Simulation summary

## Nd3Si2O8Cl [C2/c]
r2SCAN results
rms atomic displacement of neodymium per Cartesian direction at 0 K: 0.033 Å
rms atomic displacement of silicon per Cartesian direction at 0 K: 0.040 Å
rms atomic displacement of oxygen per Cartesian direction at 0 K: 0.056 Å
rms atomic displacement of chlorine per Cartesian direction at 0 K: 0.066 Å